Calculated properties

Ba₄PbZr₂PoO₁₂ (R3) by r²SCANh => V/N 15 A^3/atom
La₄Gd₄Cu₄ZrTiO₂₀ (P1̄) by r²SCAN+U => crystal density 7.18 g/cm^3, energy relative to competing phases 16 meV per atom
HgTe5 (P3221) by r²SCAN+rVV10 => formation energy 0.0 eV atom⁻¹
CdTaNbO₆ (P3) by r²SCAN => bulk modulus B_0 129 GPa
Al₂Si₂O₇ (Fdd2) by HSE => net spin moment 0.0 Bohr magnetons per atom
MgRu₃B₄ (P6₃/m) by r²SCAN+rVV10 => net spin moment 0.0 Bohr magnetons per atom
Li₂NbVS₄ (Pmma) by r²SCAN+rVV10 => bulk modulus B_0 78 GPa
MnTcN (P6₃mc) by r²SCAN => site magnetic moment (max.) 3.18 Bohr magnetons, magnetisation μ_0M 0.00 T, energy by which FM order is favored over the best competing order -292 meV per magnetic atom
CaHf₃S₆ (C2/m) by r²SCAN+rVV10 => smallest principal value of ħω_p 1.52 eV, principal plasma energy ratio ħω_p,mid/ħω_p,max 1, solar absorptivity of a planar surface 61 %, T_vis (daylight, 10 nm thick film) 90 %, negative of the ratio of the real to the imaginary part of the permittivity at 633 nm 0.00, 633 nm reflectivity 10 %
GeNbCl6F2 (C2/m) by G0W0 with the Bethe-Salpeter equation (from r²SCAN) => computed optical energy gap from BSE on top of G0W0 1.99 eV, energy of the lowest-lying direct excitonic state at the G₀W₀+BSE level 2.06 eV, binding energy E_b of the lowest singlet exciton (G₀W₀ bands) 2.22 eV
LaCuO₃ (Pnma) by r²SCAN+U => modulus of rigidity (G) 45 GPa
Sc₂IrAl (F4̄3m) by r²SCAN => formation energy -0.8 eV atom⁻¹
BiGeO₄ (P2/c) by r²SCAN+rVV10, from the Fermi surface => ⟨ω_p⟩ 2.25 eV
Mg₃Ru₃Al₂B₁₆ (P6̄2m) by r²SCAN, with independent particles => film extinction coefficient at 248 nm 2.32, film RI at 248 nm 2.59
GaAl₄As₅ (I4̄) by r²SCAN+rVV10 => V/N 23 A^3/atom
SrSb2Te6Se4 (C2221), gap: HSE06, wavelength: 589, thickness: 50 by an independent-particle absorption spectrum (r²SCAN, shifted to HSE06's gap) => computed absorption onset relative to the band gap 0.20 eV, index of refraction at 589 nm 4.70, birefringence at 589 nm 0.532